BaPt<sub>4</sub>Al<sub>4</sub> (space group I4/m), (100) surface plane, 8.7 Å film
functional: DFT-PBEsol
remark: doubtful
DOS within ~0.2 eV of E<sub>F</sub>: 0.510 states/eV per atom